{"compound": "PdCoO2 delafossite(11-20)", "system": "thickness t = 8.4 Å", "method": "DFT-LDA", "density of states within about 0.2 eV of the Fermi energy [states/eV per atom]": 0.505}
{"compound": "Sc3InAlN5", "space_group": "R3m", "system": "Hg at the Al position (Hg_Al), sublattice concentration 1/4", "method": "DFT-LDA", "energy of substitution [eV]": 6.54}
{"compound": "SnSi3C4(11-20)", "space_group": "P3m1", "system": "thickness t = 8.0 Å", "method": "HSE06@PBE", "computed band-gap energy [eV]": 1.02}
{"compound": "alpha-zirconium(10-10)", "system": "thickness t = 8.3 Å", "method": "PET-OMAD-S (machine-learned potential)", "surface energy γ [J/m2]": 1.67, "measured": "Zr (α (hcp), P63/mmc): mean surface energy 1.9 J/m²"}